Simulation summary

crystal  symmetry  case  functional  ε∞ (AMSET input)
Si2 Sn1 Te6  C2/c  -  perturbation theory (r2SCAN)  10.0
P3 Sr1  C2/m  -  perturbation theory (r2SCAN)  9.6
Nb1 Ni2 Sn2 Y1  R3m  -  perturbation theory (r2SCAN)  21.6
Ag1 Ga1 O4 Zn2  I-42m  -  perturbation theory (r2SCAN)  5.0
Ag2 Ge1 Mg1 S4  I-4  -  perturbation theory (r2SCAN)  5.7
Ge1 In2 N4 Zn1  I-42m  -  perturbation theory (r2SCAN)  6.9
Ga4SnSb2Te  I-4  temperature: 600, bands: hse06, carriers: electrons, doping: 19  perturbation theory (r2SCAN)  15.9
Ca1 Ge1 Se2  Pm  -  perturbation theory (r2SCAN)  10.8
ordered Hg₀.₄Cd₀.₄Zn₀.₂Te  C2  temperature: 900, bands: hse06, carriers: holes, doping: 19  perturbation theory (r2SCAN)  9.7
zinc-blende cadmium sulphide  F-43m  temperature: 900, bands: hse06, carriers: holes, doping: 19  perturbation theory (r2SCAN)  5.5
Ba2Bi2O5  P21/c  -  perturbation theory (r2SCAN)  4.8
Se9 Ta2  P-1  -  perturbation theory (r2SCAN)  8.9
In1 S1 Te1  P2₁  temperature: 900, bands: hse06, carriers: electrons, doping: 19  perturbation theory (r2SCAN)  7.6
Ag1 Cd1 Ga1 Te3  Cc  temperature: 600, bands: hse06, carriers: electrons, doping: 19  perturbation theory (r2SCAN)  9.2
O3 Rb2 Sn2  R-3m  -  perturbation theory (r2SCAN)  4.6
C3 Sc4  I-43d  -  perturbation theory (r2SCAN)  16.5